Within HSE06, Na-doped m-Hf$_{0.5}$Zr$_{0.5}$O$_2$ (P21/c), 6.25 cat% Na, with 4.69% compensating O vacancies (unstressed, disorder represented by a single Hf$_{15}$Zr$_{15}$Na$_2$O$_{61}$ quasirandom cell) is found to have a mean static k value at fixed strain of 17.4, a smallest principal component of the clamped static dielectric tensor of 15.3, an intermediate principal component of the static permittivity tensor (clamped) of 18.2 and a largest principal static relative permittivity ε^S of 18.8.
Ruddlesden-Popper Sr$_5$Ti$_4$O$_{13}$ with 1 Sr replaced by Pb per 2 formula units (stress-free, space group P1, the ideal Ruddlesden-Popper cell's axes a ≤ b, single domain at 0 K and fixed strain) was studied in LDA (remark: the same calculation in r2SCAN+rVV10 missed its lab check; functionals disagree over twofold along one direction; the cell is polar, so this may be a frozen ferroelectric's response), where its directionally averaged static relative permittivity ε$_r$ equals 193, its static dielectric constant ε$_0$ in the a direction equals 293, its static dielectric constant along b equals 222 and its c-axis static dielectric constant equals 64.2.
tetragonal HfO$_2$:Sr,W (P42/nmc, 3.12% Sr and 3.12% W relative to all cations) (unstressed, disorder represented by a single Hf$_{30}$SrWO$_{64}$ quasirandom cell) was studied in r²SCAN+rVV10 (remark: this method missed its lab check; the tetragonal cell is distorted, and is tetragonal only on average; linear only in small fields), where its mean static k value at fixed strain equals 42.2, its smallest principal component of the clamped static dielectric tensor equals 20.4, its intermediate principal component of the static permittivity tensor (clamped) equals 41.1 and its largest principal static relative permittivity ε^S equals 65.1.
Within r²SCAN, polar orthorhombic HfO$_2$ (space group Pca2_1) with 6.25% of the cations replaced by Mg and 12.5% by Nb (unstressed, disorder represented by a single Hf$_{26}$Nb$_4$Mg$_2$O$_{64}$ quasirandom cell) is found to have a mean static k value at fixed strain of 24.1, a static relative permittivity ε$_r$ along the long axis a at constant strain of 21.0, an ε$_{22}$^S (static) of 26.1 and a static relative permittivity ε$_r$ along the polar c-axis at constant strain of 25.3.
polar orthorhombic Hf$_{0.5}$Zr$_{0.5}$O$_2$ (space group Pca2_1) with 6.25% of the cations replaced by Y and 6.25% by P (unstressed, disorder represented by a single Hf$_{14}$Zr$_{14}$Y$_2$P$_2$O$_{64}$ quasirandom cell) was studied in HSE06, where its mean static k value at fixed strain equals 25.4, its static relative permittivity ε$_r$ along the long axis a at constant strain equals 20.9, its ε$_{22}$^S (static) equals 23.8 and its static relative permittivity ε$_r$ along the polar c-axis at constant strain equals 31.6.
polar orthorhombic (Pca21) Hf0.5Zr0.5O2 with N on 3.12% of the anion sites and F on 3.12% of the anion sites (stress-free, one quasi-random Hf16Zr16O60N2F2 cell) was studied in LDA, where its mean static k value at fixed strain equals 22.4, its static relative permittivity ε$_r$ along the long axis a at constant strain equals 20.0, its ε$_{22}$^S (static) equals 23.9 and its static relative permittivity ε$_r$ along the polar c-axis at constant strain equals 23.3.
Within LDA, Pca2₁ HfO$_2$ with 6.25% Lu on cation sites, compensated by vacancies on 1.56% of O sites ((111) film, in-plane biaxial strain +2%, a single quasi-random Hf$_{30}$Lu$_2$O$_{63}$ configuration) (remark: not checked against measurements) is found to have a mean static k value at fixed strain of 23.5, a static dielectric constant normal to the film at fixed strain of 22.2, a mean optical dielectric constant of 5.08, a static relative permittivity ε$_r$ along the long axis a at constant strain of 20.2, an ε$_{22}$^S (static) of 25.3 and a static relative permittivity ε$_r$ along the polar c-axis at constant strain of 25.1.
polar orthorhombic (Pca21) Hf0.75Zr0.25O2 with Ca on 6.25% of the cation sites and compensating vacancies on 3.12% of the O sites (stress-free, one quasi-random Hf23Zr7Ca2O62 cell) was studied in r²SCAN, where its mean static k value at fixed strain equals 22.2, its static relative permittivity ε$_r$ along the long axis a at constant strain equals 19.8, its ε$_{22}$^S (static) equals 23.0 and its static relative permittivity ε$_r$ along the polar c-axis at constant strain equals 23.8.
Within r²SCAN+rVV10, Y-doped m-Hf$_{0.75}$Zr$_{0.25}$O$_2$ (P21/c), 12.5 cat% Y, with 3.12% compensating O vacancies (unstressed, disorder represented by a single Hf$_{21}$Zr$_7$Y$_4$O$_{62}$ quasirandom cell) is found to have a mean static k value at fixed strain of 17.6, a smallest principal component of the clamped static dielectric tensor of 15.2, an intermediate principal component of the static permittivity tensor (clamped) of 18.0 and a largest principal static relative permittivity ε^S of 19.5.
Within PBEsol, BaTiO$_3$ in the perovskite structure with 2 Na and 2 Nb substituting for Ba and Ti, respectively, per 8 f.u. (single SQS supercell, relaxed to zero stress, Cm symmetry, pseudocubic lattice with a ≤ b ≤ c, monodomain at 0 K, strain clamped) (remark: the same calculation in r2SCAN+rVV10 missed its lab check; the cell is polar, so this may be a frozen ferroelectric's response) is found to have a directionally averaged static relative permittivity ε$_r$ of 101, a static dielectric constant ε$_0$ in the a direction of 132, a static dielectric constant along b of 132 and a c-axis static dielectric constant of 39.9.
a (111)-oriented rock-salt SrO/BaO superlattice (single R$\bar{3}$m domain at 0 K, 3 then 1 cation planes repeated, cell clamped at its stress-free dimensions, pseudocubic axes c ≥ b ≥ a) was studied in PBEsol (remark: not checked against measurements), where its directionally averaged static relative permittivity ε$_r$ equals 27.1, its out-of-plane static dielectric constant equals 25.6, its static dielectric constant ε$_0$ in the a direction equals 27.1, its static dielectric constant along b equals 27.1 and its c-axis static dielectric constant equals 27.1.